Simulation summary

[r2SCAN+rVV10 on rescaled r2SCAN geometries] cubic RuAl (ruthenium monoaluminide) (space group Pm3̄m, No. 221), V_Ru–I complex (remark: not checked against measurements; the lowest interstitial has a host atom off its site, which may take a high barrier to reach; the small cell strains the interstitial, raising its energy): base-10 logarithm of the number of vacancies per host atom needed to bind half of the iodine atoms at 100 °C = -86.7, base-10 logarithm of the number of vacancies per host atom needed to bind half of the iodine atoms at 400 °C = -48.0, base-10 logarithm of the number of vacancies per host atom needed to bind half of the iodine atoms at 800 °C = -30.0